Within r²SCAN, hexagonal ordered Ba$_{0.5}$Sr$_{0.5}$Pt (P-6m2) (remark: metallic, and in good metals electrons carry most of the heat) is found to have a B/G of 2.58, a longitudinal sound velocity v$_L$ of 3.15 km/s, a transverse acoustic velocity of 1.59 km/s, an average sound velocity of 1.79 km/s, a Debye temperature T$_D$ of 173 K and a minimum lattice thermal conductivity κ$_{min}$ of 0.37 W/m·K. Fe7Co2 (P-3m1) was studied in r²SCAN, where its bulk modulus equals 195 GPa.